Task: estimate the ωB97M-V//r²SCAN+rVV10 result for thiophene adsorbed on amorphous SiO2 with 4.1 Si-CH3 per nm² (molecular adsorption, coverage 0.69 nm⁻²) (remark: not checked against measurements; one small patch, and a learned potential made the glass).
Answer: adsorption energy E_ads (negative = exothermic) -0.66 eV